Computed values

r²SCAN gives hexagonal Nb1 Rh1 Zn1 [P-62m] an optical dielectric constant (real part, 633 nm) of 2.0 and an imaginary permittivity ε″ at 633 nm of 31. r²SCAN predicts that monoclinic P1 S5 Ti4 [C2/m] has a plasma frequency ω_p of 3.12 eV, a root mean square (RMS) electron velocity on the Fermi surface of 3.55 ×10⁵ m/s, an electrical resistivity times electron MFP of 19.0 ×10⁻¹⁶ Ω m², a lowest free-carrier plasma energy of 1.83 eV, a maximum plasma frequency of 4.13 eV and a figure of merit ρλ along the optimal transport axis of 11.5 ×10⁻¹⁶ Ω m². r²SCAN+rVV10 predicts that Rb2DyHoTe4 [P2/m] (remark: 4f levels left out) has an energy above the ground-state hull of 0.0 meV per atom and a mass density of 5.75 g/cm^3. r²SCAN+rVV10 predicts that triclinic C₈H₇EuO₉S [P-1] has an elastic stiffness constant C24 of 1.5 GPa, an elastic stiffness constant C25 of 4.3 GPa, an elastic stiffness constant C26 of 8.8 GPa, an elastic stiffness constant C34 of 0.7 GPa, an elastic stiffness constant C35 of 21.2 GPa and an elastic stiffness constant C36 of -0.1 GPa. r²SCAN predicts that trigonal Al12 Cu7 La2 [P-3] has a mean Bader basin volume V_Bader of La of 21.6 Å^3, a mean Bader basin volume V_Bader of Cu of 24.7 Å^3 and a mean Bader basin volume V_Bader of Al of 11.0 Å^3. r²SCAN predicts that tetragonal Cr1 Fe1 Nb2 [P4/mmm] has an abs(C_Q) for Cr of 7.14 MHz, a highest NQR transition frequency for Cr of 3.57 MHz, a principal EFG component V_zz at the Fe site of 0.62 ×10²¹ V/m² and a Fe quadrupolar asymmetry parameter η_Q of 0.00. r²SCAN gives monoclinic Al2 Ca2 La1 Ni4 [C2/m] a mean Bader basin volume V_Bader of Ca of 14.3 Å^3, a mean Bader basin volume V_Bader of La of 23.6 Å^3, a mean Bader basin volume V_Bader of Ni of 22.8 Å^3 and a mean Bader basin volume V_Bader of Al of 14.0 Å^3. r²SCAN gives orthorhombic Ru2 Si3 Y3 [Cmcm] a CIE L* of 71, a CIELAB red-green coordinate a* of 0.00, a CIE b* of 0.00 and a chroma C* of 0.00. r²SCAN gives delta-Pd₂Al₃ [P-3m1] an elastic stiffness constant C11 of 232 GPa, an elastic stiffness constant C12 of 94.6 GPa, an elastic stiffness constant C13 of 83.7 GPa, an elastic stiffness constant C33 of 287 GPa, an elastic stiffness constant C44 of 71.4 GPa and an elastic stiffness constant C14 of -7.2 GPa. r²SCAN+rVV10 gives orthorhombic H1 Po1 Rb1 [Amm2] an unscreened free-electron (Drude) plasma energy of 4.48 eV, a lowest principal unscreened plasma frequency of 0.51 eV, an energy of the lowest-lying plasmon of 3.78 eV, an interband absorption onset energy of 3.34 eV, a spectral width of the transmission window above the plasmon of 0.17 eV and a plasmonic quality factor −ε_1/ε_2 at 633 nm of 3.9. r²SCAN predicts that monoclinic S2 Sc6 Se1 Te3 [C2/m] has a 3d-projected electron count per Sc site in the occupied bands of 2.0, an occupied Sc 3d band center relative to the Fermi level of -2.91 eV, a 5s-projected electron count per Te site in the occupied bands of 1.7, an occupied Te 5s band center relative to the Fermi level of -12.45 eV, a 5p-projected electron count per Te site in the occupied bands of 4.7 and an occupied Te 5p band center relative to the Fermi level of -4.02 eV. r²SCAN gives monoclinic Cu2 F8 Zn1 [P2₁/c] a heat of formation of -1.8 eV/atom.